Computed values

r2SCAN+DMFT at 600 K with a fixed double counting, paramagnetic, from the conductivity under 0.5 eV predicts that Lu$_6$Mn$_{23}$ [Fm$\bar{3}$m] has a plasma energy ħω_p from σ$_1$(ω) below 0.5 eV in dynamical mean-field theory of 3.81 eV.